Calculated properties

PBEsol (partly with r2SCAN force constants) + T-matrix and Boltzmann transport run on B4 ZnO, Ni interstitial (Ni_i), 1 × 10^20 defects per cm^3, each with charge +2 and 2 unpaired electrons, no scattering by free carriers, mean over crystal directions (remark: the same calculation in r2SCAN missed its lab check on dopants that give free carriers; the defect's scattering is probably a little low; leaves out scattering by the defect's spin or reorientation) finished: loss of lattice thermal conductivity (LTC) at 300 K = 38 %, additional thermal resistivity at 300 K = 13 m K/kW
DD-PBE0 + transition-state theory with r2SCAN prefactors run on amorphous indium tungsten oxide (In:W = 5:1 in atomic ratio) with interstitial hydrogen, structure 1, 165 atoms per cell (remark: a learned potential made the glass; the activation energy is too high, to judge by measurements on In-Ga-Zn oxides) finished: log10 of the defect diffusivity in cm²/s, charge +1, 100 °C = -19.1, log10 of the defect diffusivity in cm²/s, charge +1, 200 °C = -15.4, log10 of the defect diffusivity in cm²/s, charge +1, 300 °C = -12.9, log10 of the defect diffusivity in cm²/s, charge +1, 400 °C = -11.2
r2SCAN with half a core hole run on amorphous Ga-Zn oxide (Ga:Zn = 1:2), O atom (neighbours Ga at 1.93 Å (which has 4 O), Ga at 1.97 Å (4 O), Zn at 2.05 Å (4 O), Ga at 2.08 Å (4 O); 2.69 Å from the defect) at an O vacancy (charge +2; the missing O was bonded to 2 Ga and 2 Zn; nearest metals Ga at 2.1 Å, Zn at 2.4 Å, Zn at 2.8 Å, Ga at 3.0 Å and Zn at 3.4 Å), 1 eV broadening, energy scale calibrated to ZnO's measured peak (remark: not checked against measurements; a learned potential made the glass; includes a lasting rearrangement of the glass) finished: oxygen K-edge photoabsorption cross section at peak 1 of 3 = 1.28 Mb, O K-edge XAS peak cross-section (peak 2 of 3) = 1.52 Mb, O K-edge NEXAFS cross section at the 3rd of 3 maxima = 0.50 Mb
r2SCAN+rVV10 run on a-Ta2O5 surface, OH coverage 4.7 nm⁻², reaction O-Ti(NMe2)3* + H2O → O-Ti(NMe2)2(OH)* + HNMe2 (co-reactant's ligand exchange; following O-H* + Ti(NMe2)4 → O-Ti(NMe2)3* + HNMe2; the grafted Ti is bonded to two O and one OH of the surface), in-plane supercell area 1.27 nm² (remark: one patch of a glass that a learned potential made; other bonds change too) finished: d(Ti–O) at the TS (bond formed) = 5.32 Å, d(H–O) at the TS (bond formed) = 1.98 Å, d(H–N) at the TS (bond formed) = 1.44 Å, TS bond length of the shorter of the two O–H bonds that are cleaved = 0.97 Å, transition-state interatomic distance of the O–H bond broken in the reaction, larger of two values = 1.10 Å, transition-state interatomic distance of the Ti–N bond broken in the reaction = 2.03 Å
PBEsol (partly with r2SCAN force constants) + T-matrix and Boltzmann transport run on ZnInGaO4 (R3m), Sr incorporated on the In sublattice (Sr_In), modeled as ordered, q = -1 defects at 1E20/cm³, no phonon scattering by electrons or holes (remark: the same calculation in r2SCAN missed its lab check on dopants that give free carriers; the real, disordered material conducts heat much less well) finished: average inverse relaxation time for phonon-defect scattering at 0.5 THz (mass term only) = 0.00097 ns⁻¹, average inverse relaxation time for phonon-defect scattering at 1 THz (mass term only) = 0.015 ns⁻¹, average inverse relaxation time for phonon-defect scattering at 1.5 THz (mass term only) = 0.083 ns⁻¹, average inverse relaxation time for phonon-defect scattering at 2 THz (mass term only) = 0.23 ns⁻¹, average inverse relaxation time for phonon-defect scattering at 3 THz (mass term only) = 10 ns⁻¹, average inverse relaxation time for phonon-defect scattering at 4 THz (mass term only) = 6.0 ns⁻¹
ωB97X-D3(BJ) run on gaseous VH(NHMe)3, name: hydridotris(methylamido)vanadium finished: Hirshfeld atomic charge of V = 0.39 e, q_Hirshfeld(terminal H on central V) = -0.15 e, least positive Hirshfeld charge on one methylamido ligand = -0.09 e, most positive Hirshfeld charge on one methylamido ligand = -0.06 e, Hirshfeld ρ_s(V) = 1.00, Hirshfeld spin population ρ_spin of the single-atom H substituent on the central V = -0.01
r2SCAN+rVV10 run on Ge(111):H (1 H per top Ge), etch step (*Ge)Si(OH)3 + H2O(g) → *GeH + Si(OH)4(g) (H2O breaking the last Si-Ge back bond), A_cell = 1.25 nm² finished: μ_⊥(TS) − μ_⊥(initial surface) per cell, positive toward the vacuum = 0.28 e Å, partial atomic charge (Hirshfeld) of the reacting Ge in the transition structure = -0.10 e, partial atomic charge (Hirshfeld) of the reacting Si in the transition structure = 0.54 e, partial atomic charge (Hirshfeld) of the reacting O in the transition structure = -0.11 e, partial atomic charge (Hirshfeld) of the reacting H in the transition structure = 0.15 e, dipole moment change Δμ_z per cell (z pointing out of the surface, after minus before the step, any volatile product removed) = -0.08 e Å
r2SCAN-D4/SMD//B3LYP-D4 run on aqueous cleavage of the Si-P bond of SiH2(OH)-PH2 (a cluster model of phosphorus-doped silicon) by HF with H3O⁺, 1 M pre-complexed etchant, +3 explicit H2O, associative route (remark: this method missed its lab check; the change with temperature is unreliable) finished: log10 of the reaction rate per bond in 1/s from the Eyring equation at 80 °C with the preassociated etchant complex at 1 M = 3.9